Simulation summary

Neutral In on the Rh site in Rh6In3B2Sn2 (space group P-62m, No. 189) (26-atom cell) was studied in HSEsol, where its density of states within about 0.4 eV of the Fermi level equals 0.228 states/eV per atom.